DFT results

harmonic transition-state theory on rev-vdW-DF2 run on splitting of adsorbed SiH2N(C(CH3)(NCH3))(CH3) into surface-bound SiH2 and N,N'-dimethylacetamidinate fragments on the (0001) face of ruthenium, Me-amd: N,N'-dimethylacetamidinate (remark: this method missed its lab check on barriers) finished: base-10 logarithm of the forward reaction rate constant in s⁻¹ at 200 °C = 10.3, base-10 logarithm of the forward reaction rate constant in s⁻¹ at 300 °C = 11.0, base-10 logarithm of the forward reaction rate constant in s⁻¹ at 400 °C = 11.5, log10 of the reverse rate constant in s⁻¹ at 300 °C, per site at unit coverages = 8.1
harmonic transition-state theory on r²SCAN+rVV10//rev-vdW-DF2 run on reaction Al(C2H5)3* → Al(C2H5)2* + C2H5* on Al/Ni-terminated NiAl(110) precovered with 6.4 CO per nm², 0.94 nm² cell (remark: the same calculation in rev-vdW-DF2 missed its lab check on clean surfaces' barriers; the saddle has no imaginary mode on a rigid slab; may be too fast, as any rise to the separated fragments isn't counted) finished: base-10 logarithm of the forward reaction rate constant in s⁻¹ at 200 °C = 9.1, base-10 logarithm of the forward reaction rate constant in s⁻¹ at 300 °C = 9.3, base-10 logarithm of the forward reaction rate constant in s⁻¹ at 400 °C = 9.5, log10 of the probability of reaction per impinging gas molecule at 300 °C, provided the layer does not block it = -1.9
harmonic transition-state theory on r²SCAN+rVV10//rev-vdW-DF2 run on c-C5* → CCCCC* step on the Rh (111) facet, ring-C5: a ring of bare carbon atoms (remark: the same calculation in rev-vdW-DF2 missed its lab check on barriers; the slab's lower magnetic state isn't used) finished: base-10 logarithm of the forward reaction rate constant in s⁻¹ at 200 °C = 10.5, base-10 logarithm of the forward reaction rate constant in s⁻¹ at 300 °C = 11.0, base-10 logarithm of the forward reaction rate constant in s⁻¹ at 400 °C = 11.3, log₁₀ of the backward rate constant kb (s⁻¹) at 300 °C = -6.1
harmonic transition-state theory on rev-vdW-DF2 run on reaction MoH(Cp)* → MoH* + (Cp)* on Mo(111) (remark: this method missed its lab check on barriers) finished: base-10 logarithm of the forward reaction rate constant in s⁻¹ at 200 °C = 3.1, base-10 logarithm of the forward reaction rate constant in s⁻¹ at 300 °C = 4.7, base-10 logarithm of the forward reaction rate constant in s⁻¹ at 400 °C = 5.9, log10 of the reverse rate constant in s⁻¹ at 300 °C, per site at unit coverages = 7.2
harmonic transition-state theory on optB88-vdW//rev-vdW-DF2 run on the reaction Ti(CH3NCH2)(N(CH3)2)* → Ti(N(CH3)2)* + CH3NCH2* on Si-terminated TiSi(210) (axes b < c < a) (remark: the same calculation in rev-vdW-DF2 missed its lab check on barriers; the saddle has no imaginary mode on a rigid slab) finished: base-10 logarithm of the forward reaction rate constant in s⁻¹ at 200 °C = -1.2, base-10 logarithm of the forward reaction rate constant in s⁻¹ at 300 °C = 1.3, base-10 logarithm of the forward reaction rate constant in s⁻¹ at 400 °C = 3.1, log10 of the reverse rate constant in s⁻¹ at 300 °C, per site at unit coverages = 10.9
harmonic transition-state theory on optB88-vdW//rev-vdW-DF2 run on dissociation of adsorbed IrO(CH2CHCH2) into adsorbed Ir(CH2CHCH2) and O on Ir(211) (remark: the same calculation in rev-vdW-DF2 missed its lab check on barriers; the barrier may be too low, as DFT didn't follow the whole path) finished: base-10 logarithm of the forward reaction rate constant in s⁻¹ at 200 °C = 9.3, base-10 logarithm of the forward reaction rate constant in s⁻¹ at 300 °C = 10.1, base-10 logarithm of the forward reaction rate constant in s⁻¹ at 400 °C = 10.6, log10 of the reverse rate constant in s⁻¹ at 300 °C, per site at unit coverages = 3.6
harmonic transition-state theory on RPBE//rev-vdW-DF2 run on reaction Ti(CH3)2Cp2* → Ti(CH3)Cp2* + CH3* on Si-terminated C54-TiSi2(111) precovered with 8.8 Si per nm², 1.82 nm² cell (remark: a pose with a barely broken bond is lower; an adsorbed state may be short-lived; the search may have missed a lower arrangement of the layer; may be too fast, as any rise to the separated fragments isn't counted; the reactant is unbound in this method, so this means little) finished: base-10 logarithm of the forward reaction rate constant in s⁻¹ at 200 °C = 11.2, base-10 logarithm of the forward reaction rate constant in s⁻¹ at 300 °C = 11.3, base-10 logarithm of the forward reaction rate constant in s⁻¹ at 400 °C = 11.4
harmonic transition-state theory on optB88-vdW//rev-vdW-DF2 run on reaction AlCpI2* → AlI2* + (Cp)* on Al/Ir-terminated IrAl(110) (remark: the same calculation in rev-vdW-DF2 missed its lab check on barriers; further bonds break past the saddle) finished: base-10 logarithm of the forward reaction rate constant in s⁻¹ at 200 °C = 6.2, base-10 logarithm of the forward reaction rate constant in s⁻¹ at 300 °C = 7.5, base-10 logarithm of the forward reaction rate constant in s⁻¹ at 400 °C = 8.4, log10 of the reverse rate constant in s⁻¹ at 300 °C, per site at unit coverages = 8.4, log10 γ at 300 °C, γ = reaction probability per gas-surface collision = 0.0
harmonic transition-state theory on optB88-vdW//rev-vdW-DF2 run on the reaction Hf(HCl)NCl2* → HfNCl2* + HCl* on Hf/N-terminated HfN(100) (remark: the same calculation in rev-vdW-DF2 missed its lab check on barriers; freeing the products takes more than this barrier; a reactant or product has no intact minimum) finished: base-10 logarithm of the forward reaction rate constant in s⁻¹ at 200 °C = 11.9, base-10 logarithm of the forward reaction rate constant in s⁻¹ at 300 °C = 12.0, base-10 logarithm of the forward reaction rate constant in s⁻¹ at 400 °C = 12.1
harmonic transition-state theory on rev-vdW-DF2 run on surface reaction Si3H8_ads → SiH3SiH2_ads + SiH3_ads on tetragonal MoSi2(112), Si termination (remark: this method missed its lab check on barriers) finished: base-10 logarithm of the forward reaction rate constant in s⁻¹ at 200 °C = 6.6, base-10 logarithm of the forward reaction rate constant in s⁻¹ at 300 °C = 7.5, base-10 logarithm of the forward reaction rate constant in s⁻¹ at 400 °C = 8.2, log10 of the reverse rate constant in s⁻¹ at 300 °C, per site at unit coverages = -3.9, log10 γ at 300 °C, γ = reaction probability per gas-surface collision = -4.5
harmonic transition-state theory on RPBE//rev-vdW-DF2 run on CH3NH2_ad → CH3NH_ad + H_ad on δ-Ni2Si (100) (Ni-terminated, axes b < a < c) finished: base-10 logarithm of the forward reaction rate constant in s⁻¹ at 200 °C = -3.3, base-10 logarithm of the forward reaction rate constant in s⁻¹ at 300 °C = -0.5, base-10 logarithm of the forward reaction rate constant in s⁻¹ at 400 °C = 1.4, log10 of the reverse rate constant in s⁻¹ at 300 °C, per site at unit coverages = 2.1, log10 γ at 300 °C, γ = reaction probability per gas-surface collision = -10.1
harmonic transition-state theory on rev-vdW-DF2 run on dissociation of adsorbed RuH(PF3)3 into adsorbed RuH(PF3)2 and adsorbed PF3 on the Ru/Si-terminated (110) surface of CsCl-type RuSi (remark: this method missed its lab check on barriers) finished: base-10 logarithm of the forward reaction rate constant in s⁻¹ at 200 °C = 3.4, base-10 logarithm of the forward reaction rate constant in s⁻¹ at 300 °C = 5.0, base-10 logarithm of the forward reaction rate constant in s⁻¹ at 400 °C = 6.1, log10 of the reverse rate constant in s⁻¹ at 300 °C, per site at unit coverages = 3.9